DFT results

pristine (101) facet of anatase TiO2, surface Ti atom (bonded to 5 O, and to I of the adsorbate; 0.8 Å below the adsorbate-free surface's top heavy atom) beside reacted SiH2I2 (split into H2ISi (on O and Ti) and I (on Ti)), at a coverage of 0.86/nm²; r2SCAN ΔSCF on r2SCAN+rVV10 geometries (remark: its lab check passed, but had no case like this; its calibration, in a metal, may not carry over; other products may be lower; less sure, as electrons probably drifted into a level that the hole pulls down; less sure for a transition metal in a compound); Ti 2p3/2 core ionization energy (relative to the vacuum level of the surface with no adsorbate, calibrated using one experimental peak) 463.16 eV